{"compound": "Ca2Na3O6Ta", "space_group": "Fddd", "system": "N-on-O substitution (site 1 of 2), substituted fraction x = 1/12", "method": "SevenNet-l3i5+D3(BJ) (machine-learned potential)", "substitution energy [eV]": 5.2}